Computed values

Formula  System  Theory  Remark  Result
amorphous Si3N4 with 4.3 NH2 and 4.3 NH per nm²  N atom (bonded to 2 C, and to Si of the surface) of intact adsorbed pyridine, coverage 0.86 per nm²  PBEsol ΔSCF on r2SCAN+rVV10 geometries  its lab check passed, but had no case like this; one small patch, and a learned potential made the glass; the surface is metastable, as it has a lower form; less sure, as electrons probably drifted into a level that the hole pulls down  core-level N 1s binding energy (from the vacuum level of the adsorbate-free surface, calibrated to one measured line) 404.18 eV; core-level N 1s binding-energy shift (relative to the substrate's own line) 3.02 eV
α-cristobalite SiO2(101) surface with 4.9 single silanol groups per nm²  N atom (in C10H24N3W; bonded to C and W; one of 2 alike) of the adsorbed product of the step O-H* + W(NtBu)2(NMe2)2 → O-W(NtBu)2(NMe2)* + HNMe2, adsorbed at an areal density of 0.61/nm²  r2SCAN ΔSCF on r2SCAN+rVV10 geometries  its lab check passed, but had no case like this; the product may have lower forms  core-level N 1s binding energy (from the vacuum level of the adsorbate-free surface, calibrated to one measured line) 402.66 eV